Computed values

high quartz (silica), +1.6% equibiaxial strain in (11-20), other strain components zero
functional: MACE-MPA-0 (machine-learned potential)
strain-induced change in total energy: 7.036 meV per atom
average in-plane stress (tensile positive): 4.908 GPa

ordered AlP0.5As0.5 [#160], +2% (0001) biaxial strain
functional: MACE-MPA-0 (machine-learned potential)
strain-induced change in total energy: 9.533 meV per atom
average in-plane stress (tensile positive): 3.410 GPa

LuF3 [P-3m1], -1.2% uniaxial strain along [0001]
functional: DFT (PBE)
strain-induced change in total energy: 2.231 meV per atom
stress along the uniaxial loading direction (positive for tension): -3.821 GPa

ordered Sn0.5Si1.5GeC [#6], under +1.2% shear between [001] and [010]
functional: DFT (LDA)
strain-induced change in total energy: 0.418 meV per atom
shear stress component: 0.742 GPa

CrPSe4, sheet, strained +3% along both in-plane axes
functional: PET-OMat-S (machine-learned potential)
strain-induced change in total energy: 11.13 meV per atom
mean in-plane stress (σ_xx + σ_yy)/2 (negative in compression): 1.492 N/m

YScO3 (yttrium scandate) [#194], +3% equibiaxial strain in (0001), other strain components zero
functional: DFT (PBE)
strain-induced change in total energy: 25.85 meV per atom
average in-plane stress (tensile positive): 9.605 GPa

AlGa3In2Sb6 [#156], under +1.5% shear between [1-100] and [11-20]
functional: PET-OMAD-S+D3(BJ) (machine-learned potential)
strain-induced change in total energy: 0.512 meV per atom
shear stress component: 0.376 GPa

Zr6CN5 [#12], +1.5% equibiaxial strain in (010), other strain components zero
functional: PET-MAD-S 1.6 (machine-learned potential)
strain-induced change in total energy: 9.403 meV per atom
average in-plane stress (tensile positive): 7.803 GPa

MoW2Si6 [#21], +2.4% strain along the [100] axis, no transverse cell relaxation
functional: DFT (PBE)
strain-induced change in total energy: 9.436 meV per atom
stress along the uniaxial loading direction (positive for tension): 9.050 GPa

Zr2BaPbO6 [#123], +1% [100] uniaxial strain
functional: DFT (PBE)
strain-induced change in total energy: 1.154 meV per atom
stress along the uniaxial loading direction (positive for tension): 2.487 GPa

Al2MnTe4 [#42], -2.4% equibiaxial strain in (001), other strain components zero
functional: MACE-MPA-0 (machine-learned potential)
strain-induced change in total energy: 10.14 meV per atom
average in-plane stress (tensile positive): -2.223 GPa

1T-tin diselenide, -1.2% (0001) biaxial strain
functional: PET-OMAD-S+D3(BJ) (machine-learned potential)
strain-induced change in total energy: 1.879 meV per atom
average in-plane stress (tensile positive): -1.082 GPa

NbP (niobium phosphide) [#109], +1.5% equibiaxial strain in (100), other strain components zero
functional: DFT (PBE)
strain-induced change in total energy: 9.199 meV per atom
average in-plane stress (tensile positive): 5.872 GPa

AlGa3In2N6 [#6], +1.5% equibiaxial strain in (001), other strain components zero
functional: GFN1-xTB (tight binding)
strain-induced change in total energy: 4.031 meV per atom
average in-plane stress (tensile positive): 2.917 GPa

HfSiO4 (hafnium silicate) [#216], -2.25% (001) biaxial strain
functional: PET-MAD-S 1.6 (machine-learned potential)
strain-induced change in total energy: 4.956 meV per atom
average in-plane stress (tensile positive): -1.546 GPa

Cu2S (copper(I) sulfide) [#141], +2.25% (001) biaxial strain
functional: PET-MAD-S 1.6 (machine-learned potential)
strain-induced change in total energy: 3.943 meV per atom
average in-plane stress (tensile positive): 1.825 GPa

Al8CuAg3 [#21], +0.8% (001) biaxial strain
functional: EAM (force field)
strain-induced change in total energy: 0.359 meV per atom
average in-plane stress (tensile positive): 0.398 GPa

LiF (lithium fluoride) [#225], +1% strain along the [001] axis, no transverse cell relaxation
functional: DFT (r2SCAN)
strain-induced change in total energy: -0.065 meV per atom
stress along the uniaxial loading direction (positive for tension): 1.352 GPa

VCu3Se2S2 [#35], -1.2% (010) biaxial strain
functional: PET-OMAD-S+D3(BJ) (machine-learned potential)
strain-induced change in total energy: 1.716 meV per atom
average in-plane stress (tensile positive): -1.232 GPa

ordered Cd2Sn0.5Si0.5O4 [#82], -1.5% [001] uniaxial strain
functional: DFT (PBEsol)
strain-induced change in total energy: 0.712 meV per atom
stress along the uniaxial loading direction (positive for tension): -0.731 GPa

ordered GaTe0.5Se0.25S0.25 [#156], +1.2% (0001) biaxial strain
functional: PBEsol+D3(BJ)
strain-induced change in total energy: 1.937 meV per atom
average in-plane stress (tensile positive): 1.099 GPa

MoMgPb2O6 [#87], -2% (001) biaxial strain
functional: PET-OMat-S (machine-learned potential)
strain-induced change in total energy: 5.779 meV per atom
average in-plane stress (tensile positive): -3.638 GPa

chalcopyrite CuAlS2 [I-42d], -2% uniaxial strain along [001]
functional: DFT (PBE)
strain-induced change in total energy: 1.434 meV per atom
stress along the uniaxial loading direction (positive for tension): -1.157 GPa

MgCd3Zn2S6 [P3m1], -0.75% uniaxial strain along [1-100]
functional: PET-OMat-S (machine-learned potential)
strain-induced change in total energy: 0.226 meV per atom
stress along the uniaxial loading direction (positive for tension): -0.419 GPa

Ge7SeTe6 [#146], -2.4% (0001) biaxial strain
functional: PET-MAD-S 1.6 (machine-learned potential)
strain-induced change in total energy: 6.463 meV per atom
average in-plane stress (tensile positive): -1.526 GPa

MoHfP2 [#44], -3.6% [100] uniaxial strain
functional: optB88-vdW
remark: doubtful: it includes the strain energy of another functional's geometry
strain-induced change in total energy: 17.28 meV per atom

Cs6OBr4 [#167], -1.6% (0001) biaxial strain
functional: PET-OMAD-S (machine-learned potential)
strain-induced change in total energy: 1.496 meV per atom
average in-plane stress (tensile positive): -0.372 GPa

Ti2Si3C5 [R3m], +1.5% biaxial strain in the (0001) plane
functional: DFT (PBE)
strain-induced change in total energy: 6.403 meV per atom
average in-plane stress (tensile positive): 5.849 GPa

ordered Ge0.3125Si0.6875 [#6], -1% (001) biaxial strain
functional: MACE-MPA-0 (machine-learned potential)
strain-induced change in total energy: 2.526 meV per atom
average in-plane stress (tensile positive): -1.928 GPa

In6Se7 [#11], -2.25% (100) biaxial strain
functional: PET-MAD-S 1.6 (machine-learned potential)
strain-induced change in total energy: 5.816 meV per atom
average in-plane stress (tensile positive): -1.623 GPa

SnPbLi2 [#123], +1.5% [110] uniaxial strain
functional: vdW-DF-cx
remark: doubtful
strain-induced change in total energy: 0.691 meV per atom

NbTaMgO6 [#113], -2.4% [001] uniaxial strain
functional: MACE-MPA-0 (machine-learned potential)
strain-induced change in total energy: 6.982 meV per atom
stress along the uniaxial loading direction (positive for tension): -7.961 GPa